homogeneous gas-phase protolytic reaction between In(CH₃)(NH₂)₂ and NH₃ producing In(NH₂)₃ and CH₄ by r²SCAN-D4//ωB97X-D3(BJ) (remark: the same calculation in ωB97M-V missed its lab check on activation energies) => enthalpic barrier at 298 K from infinitely separated reactants along the singlet reaction path 84.9 kJ/mol